At the scalar-relativistic r2SCAN level, an isolated pair of neutral K and Sc atoms (lowest electronic state found, positive if the Sc end is positive) shows a dipole moment (1.1 Å apart) of 0.16 D, a dipole moment (1.2 Å apart) of 0.30 D, a dipole moment (1.3 Å apart) of -0.05 D, a dipole moment (1.4 Å apart) of -0.61 D, a dipole moment (1.5 Å apart) of -1.23 D and a dipole moment (1.6 Å apart) of -1.83 D.
According to scalar-relativistic r2SCAN, a single gas-phase pair of neutral Kr and Ag atoms (most stable electronic state found, plus sign indicates excess positive charge on the Ag side) has a dipole moment (0.7 Å apart) of -2.42 D, a dipole moment (0.8 Å apart) of -2.02 D, a dipole moment (0.9 Å apart) of -1.70 D, a dipole moment (1 Å apart) of -1.71 D, a dipole moment (1.1 Å apart) of -1.69 D and a dipole moment (1.2 Å apart) of -1.74 D.